DFT results

bare Cu(100), surface Cu atom (bonded to 8 Cu, and to B and Cl of the adsorbate; 0.1 Å above the adsorbate-free surface's top heavy atom; one of 2 alike) beside intact adsorbed BCl3, coverage 0.99 per nm²
functional: PBEsol ΔSCF on r2SCAN+rVV10 geometries
remark: its lab check passed, but had no case like this
Cu 2p3/2 BE (vs. E<sub>F</sub>, one-point calibration to experiment): 932.79 eV
Cu 2p3/2 core-level shift with respect to the substrate line: -0.02 eV